Calculated properties

With SG4, we obtain for V₂Cu in Fmmm (biaxially strained by +2.4% in the (001) plane, cell otherwise fixed) (remark: doubtful: the k-mesh, or the interpolation on it, may be too coarse) a density of states within about 0.2 eV of the Fermi level of 0.886 states/eV per atom.
Calculations on FeCo₂Ga in Fm3̄m (under biaxial strain of +1.6% in the (001) plane) with mBEEF yield a density of states within about 0.2 eV of the Fermi level of 0.392 states/eV per atom, a mean Fermi velocity of 4.670 10⁵ m/s, a spin polarisation near the Fermi level of 1.15 %, a largest spin moment on one atom of 2.876 μB, an energy relative to the unstrained cell of 5.476 meV/atom and a mean in-plane stress, positive in tension of 4.426 GPa.